DFT results

Compound	Symmetry	Method	Ratio of absorption cross-section to particle volume for a small sphere suspended in water at wavelengths of 400 to 700 nm [μm²/μm³]	Ratio of absorption cross-section to particle volume for a small sphere suspended in water at wavelengths of 700 to 1350 nm [μm²/μm³]
TiCoRuSn	F-43m, cubic	r2SCAN meta-GGA	6.5	3.5